First-principles data

With r²SCAN, we obtain for YNi2Sn2 [P4/nmm, no. 129] a density of states at the Fermi energy including spin-orbit interaction of 0.50 per eV per atom.
Calculations on Y2Ir2In [C2/c, no. 15] with r²SCAN yield a density of states at the Fermi energy including spin-orbit interaction of 0.74 per eV per atom.
Calculations on NpPo [R-3m, no. 166] with r²SCAN+rVV10 yield a density of states at the Fermi energy including spin-orbit interaction of 0.86 per eV per atom.
Calculations on Ti3TaFe8 [R3m, no. 160] with r²SCAN yield a density of states at the Fermi energy including spin-orbit interaction of 0.62 per eV per atom and a binding energy per atom relative to free atoms (SOC included) of 5.04 eV atom⁻¹.
With r²SCAN, we obtain for Hf3Pt2Si3 [Cmcm, no. 63] a density of states at the Fermi energy including spin-orbit interaction of 0.36 per eV per atom and a binding energy per atom relative to free atoms (SOC included) of 6.33 eV atom⁻¹.
Calculations on WMo4Al [C2/m, no. 12] with r²SCAN yield a density of states at the Fermi energy including spin-orbit interaction of 0.51 per eV per atom.
With r²SCAN, we obtain for ZrTaAs [I4/mmm, no. 139] a density of states at the Fermi energy including spin-orbit interaction of 0.44 per eV per atom.
Calculations on Sc4AuAl12 [Im-3m] with r²SCAN yield a density of states at the Fermi energy including spin-orbit interaction of 0.34 per eV per atom.
With r²SCAN, we obtain for MgMnIr4Ga2 [P4/mmm, no. 123] a density of states at the Fermi energy including spin-orbit interaction of 0.38 per eV per atom.
With r²SCAN, we obtain for La6Pt3C [P21/c] a density of states at the Fermi energy including spin-orbit interaction of 0.81 per eV per atom and a binding energy per atom relative to free atoms (SOC included) of 5.41 eV atom⁻¹.
With r²SCAN, we obtain for La3PtGe2 [Pnma, no. 62] a density of states at the Fermi energy including spin-orbit interaction of 0.37 per eV per atom.
With r²SCAN, we obtain for Sr2Ir3AgGe4 [P-4m2] a density of states at the Fermi energy including spin-orbit interaction of 0.59 per eV per atom.
Calculations on Pd5Pt4Ga4 [I4/m, no. 87] with r²SCAN yield a density of states at the Fermi energy including spin-orbit interaction of 0.38 per eV per atom.
Calculations on Ta2WIr [P4/mmm, no. 123] with r²SCAN yield a density of states at the Fermi energy including spin-orbit interaction of 0.56 per eV per atom and a binding energy per atom relative to free atoms (SOC included) of 7.63 eV atom⁻¹.
Calculations on BaLa8Ir5 [C2/m, no. 12] with r²SCAN yield a density of states at the Fermi energy including spin-orbit interaction of 0.73 per eV per atom.
With r²SCAN+rVV10, we obtain for Y4GaTe3 [Cmmm] a density of states at the Fermi energy including spin-orbit interaction of 0.32 per eV per atom.
With r²SCAN, we obtain for Pt8Cu2In [C2/m, no. 12] a density of states at the Fermi energy including spin-orbit interaction of 0.76 per eV per atom.
With r²SCAN, we obtain for Pt2BiTe [P-6m2, no. 187] a density of states at the Fermi energy including spin-orbit interaction of 0.60 per eV per atom.
Calculations on Hf4AuGaN2 [P-6m2] with r²SCAN yield a density of states at the Fermi energy including spin-orbit interaction of 0.32 per eV per atom.
With r²SCAN, we obtain for V2Ir3Ga [P4/mmm, no. 123] a density of states at the Fermi energy including spin-orbit interaction of 0.58 per eV per atom.
With r²SCAN, we obtain for NiAu [P4/nmm, no. 129] a density of states at the Fermi energy including spin-orbit interaction of 0.66 per eV per atom.
Calculations on Mg2RuIr5B2 [P4/mbm, no. 127] with r²SCAN yield a density of states at the Fermi energy including spin-orbit interaction of 0.35 per eV per atom and a binding energy per atom relative to free atoms (SOC included) of 5.74 eV atom⁻¹.
Calculations on Ta2V3Mn [R-3m] with r²SCAN yield a density of states at the Fermi energy including spin-orbit interaction of 0.40 per eV per atom and a binding energy per atom relative to free atoms (SOC included) of 5.55 eV atom⁻¹.
Calculations on YPd2Au5 [Pbam] with r²SCAN yield a density of states at the Fermi energy including spin-orbit interaction of 0.27 per eV per atom.